First-principles data

* zinc-blende GaSb: PBE volume 30.0 Å³/atom
* MnTiO4 (space group Cmmm): LDA largest spin moment on one atom 2.461 μB
* B3AlN2Sb2 (space group P3m1): r2SCAN volume 13.4 Å³/atom
* Sb2OS2, sheet, +4.8% uniaxial strain in its plane, at right angles to a shortest lattice vector: LDA ionization potential 5.62 eV
* NaCsTe (space group P4/nmm): r2SCAN (remark: doubtful) hole mass (harmonic mean over directions) 1.196 m_e
* rock-salt SrTe (space group Fm-3m), +1.6% biaxial strain in the (001) plane, other dimensions held: LDA (remark: without LO-TO splitting) highest zone-center phonon 128 cm-1
* MgCdSn2O6 (space group R3): SevenNet-0 (machine-learned potential) formation energy -1.79 eV/atom
* BaPbTi2O6 (space group P4/mmm): TASK (remark: doubtful) hole mass (harmonic mean over directions) 1.472 m_e
* AgAuCu2Sn4 (space group P3m1): SevenNet-l3i5 (machine-learned potential) shear modulus (Hill average) 15.45 GPa, Young's modulus (Hill average) 43.07 GPa, elastic constant C11 82.81 GPa, elastic constant C12 65.95 GPa, elastic constant C13 54.40 GPa, elastic constant C33 95.19 GPa
* HfZr2NbO8 (space group Pmm2): PBEsol longest distance from Hf to its first shell of neighbours 2.063 Å
* NaTmO2 (space group I41/amd), biaxial ε_∥ = -1.5%, (001) plane: PBE lattice constant a 4.516 Å, lattice constant c 10.48 Å, density 6.959 g/cm³, mean distance to the nearest neighbour 2.281 Å, shortest distance from Tm to its first shell of neighbours 2.281 Å, longest distance from Tm to its first shell of neighbours 2.299 Å
* LiAgGa2S4 (space group I-42m), -1.2% biaxial strain in the (001) plane: PBEsol volume 19.9 Å³/atom
* GeSiN2O (space group P21), biaxial ε_∥ = +1.5%, (100) plane: HSEsol (remark: doubtful: it includes the strain energy of another functional's geometry) energy relative to the unstrained cell 10.87 meV/atom
* TiRuO3 (space group R3c), +1% [0001] uniaxial strain: r2SCAN lattice constant a 4.856 Å, lattice constant c 15.09 Å, density 6.368 g/cm³, mean distance to the nearest neighbour 1.964 Å, shortest distance from Ti to its first shell of neighbours 1.942 Å, longest distance from Ti to its first shell of neighbours 2.111 Å
* cubic perovskite CaTiO3: PET-OMAD-S (machine-learned potential) (remark: without LO-TO splitting) highest zone-center phonon 574 cm-1
* wurtzite-derived orthorhombic ZnSnN2 (space group Pna21): HSE06 theoretical band gap 1.22 eV
* Pb2ZrTiO6 (space group P4mm): r2SCAN (remark: doubtful: it includes the strain energy of another functional's geometry) formation energy -2.67 eV/atom
* BaClBr (space group P4/nmm): PBE density 4.227 g/cm³, mean distance to the nearest neighbour 3.175 Å, lattice constant a 4.920 Å, lattice constant c 8.201 Å, mean distance from the Cl site to its 4 nearest neighbours 3.113 Å [experiment: BaClBr (Pnma): density 4.5 g/cm³ (Eu-doped)]
* AlCu (space group P-6m2), +2% [1-100] uniaxial strain, lateral dimensions fixed: PBE mean distance to the nearest neighbour 2.602 Å, shortest distance from Al to its first shell of neighbours 2.602 Å, longest distance from Al to its first shell of neighbours 2.839 Å
* Ba2FeI6 (space group Fm-3m): LDA (remark: doubtful) density 5.880 g/cm³, mean distance to the nearest neighbour 2.935 Å, lattice constant a 10.72 Å, mean distance from the Ba site to its 12 nearest neighbours 3.792 Å
* TaNb3Se6 (space group Pm), biaxial ε_∥ = +2%, (001) plane: PBEsol lattice constant a 6.637 Å, lattice constant b 3.440 Å, lattice constant c 9.011 Å, density 7.772 g/cm³, mean distance to the nearest neighbour 2.569 Å, shortest distance from Nb to its first shell of neighbours 2.514 Å
* CoNiGeSi (space group P21), biaxial ε_∥ = +2%, (001) plane: PBEsol density of states within about 0.2 eV of the Fermi level 0.468 states/eV per atom, energy relative to the unstrained cell 7.650 meV/atom, mean in-plane stress, positive in tension 5.259 GPa
* ScGa2Al2N5 (space group Cm): PET-OMat-S+D3(BJ) (machine-learned potential) energy relative to the C2/m order -1.123 meV/atom
* In4Ga4P5As3 (space group Cm): HSE06 theoretical smallest direct gap 1.096 eV